Calculated properties

abstraction reaction SnCl2 + CH3 → SnCl + CH3Cl in the gas phase by PBE0-D3(BJ)//ωB97X-D3(BJ) (remark: the same calculation in ωB97M-V missed its lab check on activation energies) -> activation enthalpy at 298 K relative to the separated reactants on the doublet surface 53.5 kJ mol⁻¹
reaction of MoF5 with H2O2 to form Mo(OOH)F4 and HF in the gas phase by r2SCAN-D4//ωB97X-D3(BJ) (remark: the same calculation in ωB97M-V missed its lab check on activation energies; the saddle lies below the separated products) -> activation enthalpy at 298 K relative to the separated reactants on the doublet surface -26.3 kJ mol⁻¹
gas-phase reaction MoH2Cp2 + HOSiH2OSiH2OH → MoH(OSiH2OSiH2OH)Cp2 + H2, path: direct proton transfer from the second OH; second reactant: a molecular model of a pair of neighbouring silanols; surface modeled: silica by ωB97M-V//ωB97X-D3(BJ) (remark: not checked against measurements) -> enthalpy of activation at 298 K (singlet pathway, from separated reactants) 153.5 kJ mol⁻¹
gas-phase protolytic ligand exchange between RuF5 and CH3CH(CH3)OH forming Ru(CH3CH(CH3)O)F4 and HF by r2SCAN-D4//ωB97X-D3(BJ) (remark: the same calculation in ωB97M-V missed its lab check on activation energies; the saddle lies below the separated products) -> enthalpy change from separated reactants to the quartet-path TS at 298 K -107.2 kJ mol⁻¹
reaction of ZrCl4 with PH3 to form Zr(PH2)Cl3 and HCl in the gas phase by CCSD(T)//ωB97X-D3(BJ) (remark: the same calculation in ωB97M-V missed its lab check on activation energies; its basis overbinds saddles with such heavy atoms, so the barrier is probably too low) -> enthalpy of activation at 298 K (singlet pathway, from separated reactants) 148.1 kJ mol⁻¹
the gas-phase ligand exchange SiHI2CH3 + Al(CH3)3 → SiI2(CH3)2 + AlH(CH3)2 by PW6B95-D3(BJ)//ωB97X-D3(BJ) (remark: not checked against measurements) -> enthalpy of activation at 298 K (singlet pathway, from separated reactants) 66.9 kJ mol⁻¹
reaction of MoI4 with H2O2 to form Mo(OOH)I3 and HI in the gas phase by ωB97M-V//ωB97X-D3(BJ) (remark: this method missed its lab check on activation energies) -> Δ‡H at 298 K (triplet PES, referenced to separated reactants) 22.6 kJ mol⁻¹
ligand redistribution MoO2F2(g) + SiCl4(g) → MoO2ClF(g) + SiCl3F(g) by CCSD(T)//ωB97X-D3(BJ) (remark: not checked against measurements; its basis overbinds saddles with such heavy atoms, so the barrier is probably too low) -> enthalpy of activation at 298 K (singlet pathway, from separated reactants) 54.3 kJ mol⁻¹
oxidative addition reaction Pt(CH2CHCH2)2 + CH3CH2I → Pt(CH2CHCH2)2(C2H5)I in the gas phase by ωB97M-V//ωB97X-D3(BJ) (remark: this method missed its lab check on activation energies; backside and radical paths weren't searched) -> enthalpy of activation at 298 K (singlet pathway, from separated reactants) 129.7 kJ mol⁻¹
ligand redistribution InH2F(g) + SiH4(g) → InH3(g) + SiH3F(g) by PW6B95-D3(BJ)//ωB97X-D3(BJ) (remark: not checked against measurements) -> enthalpy of activation at 298 K (singlet pathway, from separated reactants) -0.9 kJ mol⁻¹
the gas-phase protolysis SiH(CH3)3 + CH3SH → SiH(CH3)2(SCH3) + CH4 by r2SCAN-D4//ωB97X-D3(BJ) (remark: the same calculation in ωB97M-V missed its lab check on activation energies) -> enthalpy of activation at 298 K (singlet pathway, from separated reactants) 193.5 kJ mol⁻¹
oxidative addition reaction MoBr4 + CH3CH2I → Mo(C2H5)Br4I in the gas phase by r2SCAN-D4//ωB97X-D3(BJ) (ωB97X-V for some structures) (remark: the same calculation in ωB97M-V missed its lab check on activation energies; spin-contaminated; backside and radical paths weren't searched) -> enthalpy of activation at 298 K (singlet pathway, from separated reactants) 116.5 kJ mol⁻¹